DFT results

According to HISS, tetragonal Sr2Pd3CuBi4 (P-4m2, No. 115) (-2.4% uniaxial deformation along [100]) has a volume of 25.1 Å³/atom. According to MACE-MPA-0 (machine-learned potential), TiNb2Ga3 (Cmmm) has a formation energy of -0.36 eV/atom. At the r²SCAN+D3(BJ) level, C4H20B4F2N2O6 (P-1) (at 3 GPa) shows a shear modulus (Hill average) of 8.57 GPa, a Young's modulus (Hill average) of 23.87 GPa and a Poisson's ratio (Hill average) of 0.392. According to r²SCAN+rVV10, tetragonal Cr2NiIr5 (I4/mmm, No. 139) has a volume of 13.3 Å³/atom. According to OFR2, monoclinic Zr3TaC2 (C2/m, No. 12) has a volume of 16.1 Å³/atom. According to MN15-L, monoclinic Y2CrMoCSi2 (Cm, No. 8) has a calculated band gap of 0.00 eV. According to GGA-PBEsol, orthorhombic ordered Sn0.5Ge0.5 (Pmma, No. 51) has a density of states within about 0.4 eV of the Fermi level of 0.127 states/eV per atom, a shear modulus (Hill average) of 27.84 GPa, a Young's modulus (Hill average) of 70.93 GPa, a Poisson's ratio (Hill average) of 0.274, a Vickers hardness (empirical estimate) of 4.204 GPa and a longitudinal speed of sound in a polycrystal of 4.006 km/s. At the LAK level, tetragonal Ba2CuFeO3S (P4/nmm, No. 129) ((100) biaxial strain, ε_∥ = -3.6%, ε_⊥ = 0) shows a density of states within about 0.4 eV of the Fermi level of 0.082 states/eV per atom, a spin polarisation near the Fermi level of -27.83 % and a largest spin moment on one atom of 4.052 μB. According to PBEsol+SOC, trigonal Zr2TiCrS8 (P-3m1, No. 164) has a calculated band gap of 0.00 eV. At the PET-MAD-S 1.6 (machine-learned potential) level, monoclinic Cd7Al3 (C2/m, No. 12) shows a lowest optical phonon at the zone centre (negative if imaginary) of 40.18 cm⁻¹. According to r²SCAN, monoclinic SrCaRh2O6 (C2/m, No. 12) (remark: doubtful: two programs disagree under PBEsol) has a lattice constant c of 14.78 Å. According to HSE, orthorhombic Pd6CoPtNi4 (Amm2, No. 38) has a magnetic moment of 0.73 μB/atom. According to HSE, monoclinic FeTi2Si2 (C2/m, No. 12) ((001)-plane biaxial strain: -3%) has a density of states within about 0.2 eV of the Fermi level of 0.265 states/eV per atom. At the HSE level, HfNbSe4 (P-3m1) shows a density of states within about 0.4 eV of the Fermi level of 0.299 states/eV per atom. At the HSE level, orthorhombic Ti6NbAl5 (Cmmm, No. 65) ((010)-plane biaxial strain: +0.8%) shows a volume of 16.3 Å³/atom. According to PET-OMAD-S (machine-learned potential), monoclinic Mg3BeZn2S6 (Cm, No. 8) has a formation energy of -1.13 eV/atom. According to GGA-PBEsol, monoclinic Cd3AsCl3 (Pm, No. 6) has a lowest optical phonon at the zone centre (negative if imaginary) of 31.94 cm⁻¹. According to r²SCAN, Ge3SiC (Ima2) has a density of states within about 0.2 eV of the Fermi level of 0.083 states/eV per atom. At the WC level, cubic W2CrMn (Fm-3m, No. 225) shows a density of states within about 0.2 eV of the Fermi level of 0.854 states/eV per atom and a mean Fermi velocity of 3.213 10⁵ m/s. According to HSE, ScHfNO2 (I212121) has a volume of 12.1 Å³/atom. According to GGA-PBEsol, tetragonal MnFe4Al3 (P4/mmm, No. 123) (-1% uniaxial deformation along [001]) has a mean transverse strain of 0.312 %. According to HSE06+D3(BJ), rhombohedral C5As4 (R3c, No. 161) has a formation energy of 1.54 eV/atom. According to MACE-MPA-0 (machine-learned potential), orthorhombic Mg5Pd3 (Cmmm, No. 65) has a formation energy of -0.55 eV/atom. According to GGA-PBEsol, orthorhombic magnesium orthogermanate (Mg2GeO4) (Cmc21, No. 36) (constrained to the Mg2SiO4 lattice) has a calculated smallest direct gap of 4.004 eV. When Mg2GeO4 (spinel, Fd-3m) is measured, the optical gap is 5.1 eV (film, spectroscopic ellipsometry). According to PBEsol+D3, monoclinic HgSb2SeSCl2 (Cm, No. 8) has a calculated band gap of 1.00 eV. At the r²SCAN level, tetragonal BaAl2HfO6 (P4/mmm, No. 123) shows a hole mass (harmonic mean over directions) of 2.015 m_e. At the r²SCAN level, A15 V3Pt (Pm-3n) (+1% biaxial strain in the (001) plane) shows a density of 10.38 g/cm³, a mean distance to the nearest neighbour of 2.465 Å, a shortest distance from Pt to its first shell of neighbours of 2.671 Å, a longest distance from Pt to its first shell of neighbours of 2.701 Å and a strain normal to the (001) plane of -0.619 %. At the r²SCAN level, AlSc6InN8 (C2/m) shows an electron effective mass of 0.34 m_e. According to GGA-PBEsol, tetragonal TiIr4In3 (I4/mmm, No. 139) has a formation energy of -0.32 eV/atom. According to r²SCAN+rVV10, rhombohedral Pd2Se3 (R-3m, No. 166) (pressure: 1 GPa) has a lattice constant a of 3.698 Å, a lattice constant c of 23.72 Å, a density of 7.977 g/cm³, a mean distance to the nearest neighbour of 2.522 Å, a shortest distance from Pd to its first shell of neighbours of 2.485 Å and a longest distance from Pd to its first shell of neighbours of 2.668 Å. According to HSE, rhombohedral LaAlO3 (R-3c) (+3% shear strain between [0001] and [11-20]) has a calculated band gap of 4.91 eV. In experiments on unstrained LaAlO3 (perovskite, R-3c), the band gap is 5.6 eV. At the GGA-PBEsol level, orthorhombic LiAlHf2O6 (Pmm2, No. 25) (remark: doubtful) shows a hole mass (harmonic mean over directions) of 1.807 m_e.